Calculated properties

Within MS2, the orthorhombic Bi₂Se₃ (1 0 0) surface (Pnma, No. 62) (film thickness 11.7 Å) is found to have a conduction band minimum below the vacuum level of 4.25 eV.